DFT results

With PBEsol ΔSCF on r2SCAN+rVV10 geometries, we obtain for a surface O atom (bonded to 2 Si, and to Hf of the adsorbate; 0.5 Å below the adsorbate-free surface's top heavy atom) beside intact adsorbed Hf(NEt2)4 on amorphous SiO₂ bearing 4.1 fluorine atoms per square nanometer (θ = 0.69 nm⁻²) (remark: its lab check passed, but had no case like this; one small patch, and a learned potential made the glass; the surface is metastable, as it has a lower form) an O 1s core-level binding energy (CLBE, from the surface's pre-adsorption vacuum level, aligned to one measured peak) of 537.97 eV and an O 1s CLS relative to the substrate component of -0.80 eV. Calculations on an O atom (bonded to Ru, and to Al of the surface) of intact adsorbed RuO4 on amorphous Al₂O₃ bearing 7.2 fluorine atoms per square nanometer (θ = 0.90 nm⁻²) with HSE06 ΔSCF on r2SCAN+rVV10 geometries (remark: its lab check passed, but had no case like this; one small patch, and a learned potential made the glass; the surface is metastable, as it has a lower form; less sure, as electrons probably drifted into a level that the hole pulls down) yield an O 1s core-level binding energy (CLBE, from the surface's pre-adsorption vacuum level, aligned to one measured peak) of 539.09 eV and an O 1s CLS relative to the substrate component of 1.37 eV.